Computed values

| Crystal | Case | Functional | Remark | Result |
|---|---|---|---|---|
| reaction Mo(N(CH3)2)* → Mo* + N(CH3)2* on Si-terminated hexagonal MoSi2(10-11) | - | optB88-vdW//rev-vdW-DF2 | this method puts whole depositions too far uphill | reaction energy (each species adsorbed separately) 0.43 eV |
| reaction HCl* + O* → OH* + Cl* on Si-terminated C49-TiSi2(021) (axes a < c < b) | - | rev-vdW-DF2 | not checked against measurements | reaction energy (each species adsorbed separately) -1.26 eV |
| bare Ru(0001) | reaction Ru(EtCp)2 → C14H17Ru* + H* (by C-H scission; Ru(EtCp)2 = bis(ethylcyclopentadienyl)ruthenium) at a full inhibitor layer of ethanethiol (bound by EtSH → C2H5S* + ½ H2; 6.3 per nm²), less one molecule per cell,, 1.57 nm² cell | r²SCAN+rVV10 | not checked against measurements | reaction energy (from the separated reactants to the adsorbed products) -0.04 eV |
| H-covered Si(001)-2×1, with one As atom in the nearest like top site that isn't bonded to the site | reaction H* + H* → H2(g) (recombinative desorption) at the two atoms of one dimer (Si-H and Si-H), no H on As, 2.36 nm² cell | r²SCAN+rVV10 | not checked against measurements | reaction energy (to the separated products) 2.21 eV; reaction energy (to the adsorbed products, before desorption) 2.17 eV; desorption energy of the gaseous product 0.04 eV |
| splitting of CH2CH* into CH2* and CH* on the tetragonal WSi2(112) surface with silicon as the outermost layer | - | RPBE//rev-vdW-DF2 | not checked against measurements; the surface itself rearranges | reaction energy (each species adsorbed separately) -0.26 eV |
| dissociation of adsorbed AlCl2F into adsorbed AlClF and Cl on the Al/Ir-terminated IrAl(110) surface | - | rev-vdW-DF2 | this method puts whole depositions too far uphill | reaction energy (each species adsorbed separately) 0.03 eV |
| amorphous SiO2 with 4.1 OH/nm² | reaction O-H* + O-MoOCl3* → (O)2MoOCl2* + HCl (later ligand exchange; following O-H* + MoOCl4 → O-MoOCl3* + HCl; the grafted Mo is bonded to one O and one OH of the surface), 1.45 nm² supercell | HSE06-D3(BJ)//r²SCAN+rVV10 | not checked against measurements; one patch of a glass that a learned potential made | reaction energy (to the separated products) 0.59 eV; reaction energy (to the adsorbed products, before desorption) 0.31 eV; desorption energy of the gaseous product 0.27 eV |
| W(110) (clean surface) | reaction Mo(CO)6 → Mo(CO)5* + CO* at a full inhibitor layer of benzenethiol (bound by PhSH → C6H5* + S* + ½ H2; 2.0 per nm²), less one molecule per cell,, surface cell area 1.48 nm² | optB88-vdW//r²SCAN+rVV10 | not checked against measurements; other bonds change too | reaction energy (from the separated reactants to the adsorbed products) -3.98 eV |